YCuAl3 [#107] / r²SCAN / resistivity × MFP, worst axis 22.3 ×10⁻¹⁶ Ω m²
ScZr2Rh [#99] / r²SCAN / resistivity × MFP, worst axis 18.2 ×10⁻¹⁶ Ω m² / transport spin polarization Pt 11 %
Ta2Ga [#140] / r²SCAN / resistivity × MFP, worst axis 21.3 ×10⁻¹⁶ Ω m²
LaIr2Ga5 [#71] / r²SCAN / resistivity × MFP, worst axis 19.9 ×10⁻¹⁶ Ω m²